Simulation summary

1. bare Mo(110), MoO2Cl2 adsorbed on a full inhibitor layer of hexafluoroacetylacetone (enol) (bound by Hhfac → C5HO2F6* + ½ H2; 2.6 per nm²), 1.54 nm² cell: r2SCAN+rVV10 (remark: it binds more strongly between the inhibitors) shortest distance from the molecule's Mo to an inhibitor's F 3.31 Å, height of the precursor Mo atom above the topmost heavy atom of the undisturbed layer 1.1 Å, net Bader charge of the adsorbed molecule 0.01 e
2. Zr2Ni2Sn (P4/mbm), r2SCAN structure: r2SCAN with spin–orbit coupling + Boltzmann transport with a constant mean free path (remark: the same calculation in r2SCAN missed its lab check; the mean Hall coefficient's sign depends on the scattering that is assumed; so anisotropic that a polycrystal's value can lie far from the mean) ordinary Hall coefficient R0 at 295 K in a weak field parallel to a (negative for electron-like carriers) 0.722 ×10⁻¹⁰ m³/C, ordinary Hall coefficient R0 in the low-field limit (T = 295 K, H ∥ c, negative for electrons) 4.54 ×10⁻¹⁰ m³/C, ordinary RH at 295 K (low-field limit, directional average, negative if electron-like) 2.00 ×10⁻¹⁰ m³/C
3. a-HfO2, reaction Hf-O + HF → Hf-F + H-O of one molecule with one Hf-O bond, for one 2.01 Å Hf–O linkage taken as typical, its target Hf having 5 bonds to O and its leaving O bridging 3 Hf at 104° and 137° to the linkage, computed before adding the molecule: r2SCAN+rVV10 (remark: a learned potential made the glass) atoms-in-molecules (AIM) charge on the Hf undergoing attack 2.60 e, Bader effective charge of the departing O atom -1.30 e
4. gaseous Rh(iPr-amd), name: (N,N'-diisopropylacetamidinato)rhodium: B2GP-PLYP-D3(BJ)//ωB97X-D3(BJ) (remark: not checked against measurements; a ground state's spin is unsure; spin-contaminated) vertical ionization potential 6.36 eV
5. YCuAl (P-62m), r2SCAN structure: HSE06 + Boltzmann transport with a constant mean free path (remark: not checked against measurements) transverse orbital magnetoresistance ratio averaged over three axes for field times mean free path of 100 T nm 2.5 %, transverse orbital magnetoresistance ratio averaged over three axes for field times mean free path of 1000 T nm 51 %, orbital LMR at B × MFP = 100 T nm (mean of three axes) 1.0 %, orbital LMR at B × MFP = 1000 T nm (mean of three axes) 19 %
6. an antiparallel bilayer of PtS2 with its upper layer shifted 1/6 of the cell's long diagonal from AbC CbA stacking, at -4% biaxial strain, sites lettered from the bottom, anions in capitals, AbC AcB is at 1/3: r2SCAN+rVV10 (remark: not checked against measurements) ΔE vs. AbC AcB stacking 48.18 meV per unit cell, perpendicular distance between facing atomic planes of neighbouring layers 3.467 Å, potential step (top vacuum minus bottom vacuum) 11.6 mV
7. loss of one ligand from Rh(acac)2* to give Rh(acac)* + acac* on Rh(211), acac: acetylacetonate: harmonic transition-state theory on optB88-vdW//rev-vdW-DF2 (remark: the same calculation in rev-vdW-DF2 missed its lab check on barriers) log₁₀ of the forward rate constant kf (s⁻¹) at 200 °C 9.5, log₁₀ of the forward rate constant kf (s⁻¹) at 300 °C 10.1, log₁₀ of the forward rate constant kf (s⁻¹) at 400 °C 10.6, base-10 logarithm of the per-site reverse rate constant in s⁻¹ at 300 °C and unit coverages 7.1
8. c-silicon, copper substitutional, charge 0, spin 1/2, about Cs symmetry, nucleus: Si with 3 Si at 2.32 to 2.39 Å and 1 Cu at 2.33 Å, 3.67 Å from the atom with the most spin: HSE06 (remark: not the lowest state that a search found; not HSE06's ground state; may be spin-contaminated; sensitive to the k-mesh; rough, as it's sensitive to the k-mesh; the isotropic part lacks core polarization) isotropic HFCC of ²⁹Si 103 MHz, anisotropic HF interaction constant b for ²⁹Si (defined by A∥ = a + 2b) 20.8 MHz